Simulation summary

At the r2SCANh level, 3R-CuInO2 shows a calculated Eg of 1.42 eV.
At the evGW@r2SCAN level, stannite Ag2ZnSnS4 shows a calculated Eg of 1.42 eV.
According to DFT-PBEsol, TiCu2 (space group P6/mmm, #191) has a B0 of 154 GPa.
At the DFT-r2SCAN level, Pt2CdZn (space group Pmmm, #47) (lattice fixed to that of Pt2AgZn) shows an avg. NN distance rNN of 2.715 angstrom and a mean distance d_avg of the 12 nearest atoms from the Cd site of 2.826 angstrom.